Computed values

| Formula | Space group | System | Method | Remark | Isotropic HFCC of ²⁹Si [MHz] | A_dip(²⁹Si) (A∥ = A_iso + 2A_dip) [MHz] |
|---|---|---|---|---|---|---|
| diamond cubic Si | Fd-3m | In on Si's site, charge 0, spin 1/2, about Cs symmetry, nucleus: Si with 4 Si at 2.35 to 2.36 Å, 6.14 Å from the atom with the most spin, mean of 2 alike | PBEsol on HSE06 geometries | the cell is far too small for this state; the isotropic part lacks core polarization | -2.11 | -2.58 |